Within LDA, KZnSb (space group P-6m2) is found to have a calculated lowest direct bandgap of 0.790 eV.